DFT results

solid Ba(C5Me5)2(C4H13N3) (C4H13N3 has SMILES NCCNCCN), C2/c molecular crystal, primitive cell of 4 formula units, disorder represented by an ordered model
functional: rev-vdW-DF2
d_avg(Ba–C): 3.050 Å
d_avg(Ba–N): 2.937 Å
shortest intermolecular C···H distance: 2.39 Å
closest intermolecular H···H contact: 2.09 Å
closest intermolecular C···C contact: 3.39 Å

amorphous In-Ga-Zn oxide (In:Ga:Zn = 5:1:3), O atom (bonded to 3 In and 1 Zn; to 2 In and 1 Zn without the defect; 3.43 Å from the defect) at an O vacancy (charge 0; the missing O was bonded to 4 In; nearest metals In at 1.8 Å, In at 2.2 Å, In at 2.3 Å, In at 2.5 Å and In at 3.7 Å)
functional: HSE06 on r2SCAN geometries
remark: such values missed their lab check; a learned potential made the glass
electric quadrupole coupling constant C_Q of the O-17 nucleus: 2.67 MHz

CuAu-type InGaAs2, Zr_{Ga}, In and Ga in alternate (001) planes (the real alloy is mostly random), charge +1, atom: As with 1 Ga at 2.49 Å, 1 Zr at 2.60 Å and 2 In at 2.66 Å, 2.6 Å from the defect
functional: HSE06 ΔSCF on r2SCAN geometries
remark: such values missed their lab check; one k-point can split like atoms by about 0.3 eV
As 3d core-level shift relative to the perfect crystal: 0.12 eV

gas-phase dissociative ionization e⁻ + PMe2(SMe) → PMe2 + SMe⁺ + 2 e⁻
functional: CCSD(T)//ωB97X-D3(BJ)
remark: not checked against measurements
thermochemical onset at 0 K: 12.07 eV

a-Ga2O3, O atom (bonded to 3 Ga; 2.94 Å from the defect) at an O vacancy holding one H (charge +1; as H on metal; the missing O was bonded to 3 Ga; nearest metals Ga at 1.7 Å, Ga at 1.9 Å, Ga at 2.1 Å, Ga at 3.3 Å and Ga at 3.4 Å)
functional: LAK on r2SCAN geometries
remark: such values missed their lab check; a learned potential made the glass
electric quadrupole coupling constant C_Q of the O-17 nucleus: 4.52 MHz

amorphous mixed oxide of indium, gallium and zinc in the atomic proportions 10:1:1, O atom (bonded to 3 In at 2.07 to 2.13 Å), undefected host, quenched structure no. 3
functional: HSE06 on r2SCAN geometries
remark: such values missed their lab check; a learned potential made the glass
electric quadrupole coupling constant C_Q of the O-17 nucleus: 4.02 MHz

SiBr2Cl adsorbed on Si-terminated TiSi(210) (axes b < c < a)
functional: rev-vdW-DF2
remark: this method missed its lab check; some starts fell apart, so it may be short-lived
formation energy (gas-phase reference states: HCl, SiH4, HBr, H2): -4.20 eV

pristine α-Al2O3(0001), ordered monolayer of the carboxylic acid C13H23F3O2 (R-COOH → RCOO* + H*, R = 12,12,12-trifluorododecyl, H* on a surface anion), 2.56 molecules/nm², 1 per cell
functional: rev-vdW-DF2
remark: this kind of calculation missed its lab check; such tilts were far too large
angle between the chain axis and the surface normal: 60 deg